Simulation summary

Q: What does DFT-LDA give for UAsTe (100) in P4/nmm (10.2 Å thick layer)?
A: The WF is 4.45 eV.

Task: estimate the GGA-PBEsol result for a neutral Mo-on-S antisite (next to 1 Re and 2 Ti) in a sheet of TiMoReS6 (27-atom cell) (remark: doubtful).
Answer: WF 4.86 eV

Q: What does HSE06 hybrid DFT give for the (100) surface of Co2Ge in Pnma (7.4 Å film)?
A: The WF is 4.60 eV.

Task: estimate the HSE06 hybrid DFT result for the (110) surface of W4Cr5 in I4/mmm (12.6 Å film).
Answer: WF 5.06 eV

Task: estimate the r2SCAN meta-GGA result for RuCoNi (100) in C2/m (10.5 Å thick layer).
Answer: WF 4.54 eV

Task: estimate the GGA-PBEsol result for a (100) thin film of CaCuAl (roughly 14 angstroms thick, using the ordered phase's crystallographic axes, outermost copper atoms replaced by zinc).
Answer: WF 4.00 eV

Task: estimate the r2SCAN meta-GGA result for TiFeSi (010) in Pnma (7.7 Å thick layer).
Answer: WF 4.66 eV

Q: What does r2SCAN meta-GGA give for NbCoGe (100) in Pnma (9.4 Å thick layer)?
A: The WF is 4.78 eV.

Task: estimate the TM result for a (110) thin film of Mg$_{2}$AuAg (film thickness ~9 Å) (remark: doubtful).
Answer: WF 4.05 eV

Task: estimate the HSEsol result for the (110) surface of Pt2Ni3 in I4/mmm (7.6 Å film) (remark: doubtful: the cells may be in different spin or electronic states, so their differences needn't come from the stated change).
Answer: WF 4.99 eV

Q: What does vdW-DF-C09 give for ZrMnGe (010) in Pnma (3.7 Å thick layer)?
A: The WF is 3.80 eV.

Task: estimate the GGA-PBEsol result for La$_{2}$Rh$_{2}$In$_{3}$ (100) in C2/m (9.4 Å thick layer).
Answer: WF 3.30 eV